## Ag3Ca2Ga3 (Pm, monoclinic), -3% biaxial strain in the (010) plane
GGA-PBE results
largest Ca–ligand distance in the first coordination shell: 3.888 Å
out-of-plane strain normal to (010): 2.521 %

## CrB-type CaSi (Cmcm, orthorhombic), -1% uniaxial strain along [010]
GGA-PBE results
largest Ca–ligand distance in the first coordination shell: 3.909 Å
mean transverse strain ε_trans: 0.223 %

## CaP4Pd4Zr (C2/m, monoclinic), +0.5% biaxial strain in the (100) plane
r2SCAN meta-GGA results
largest Ca–ligand distance in the first coordination shell: 3.209 Å
out-of-plane strain normal to (100): -0.572 %

## collinsite (Ca2H4MgO10P2)
GGA-PBEsol results
largest Ca–ligand distance in the first coordination shell: 2.726 Å

## CaCeCuO4 (Aem2)
DFT-LDA results
largest Ca–ligand distance in the first coordination shell: 2.646 Å

## CaMgSi (Pnma, orthorhombic), -1.5% biaxial strain in the (001) plane
GGA-PBEsol results
largest Ca–ligand distance in the first coordination shell: 3.413 Å
out-of-plane strain normal to (001): 0.975 %

## CaZn2NSb (Pmmm), at 1.5 GPa
GGA-PBEsol results
largest Ca–ligand distance in the first coordination shell: 2.454 Å
relative volume variation: -1.842 %

## vaterite CCaO3 (Ama2 model), -1% biaxial strain in the (001) plane
GGA-PBE results
largest Ca–ligand distance in the first coordination shell: 2.430 Å
out-of-plane strain normal to (001): 1.082 %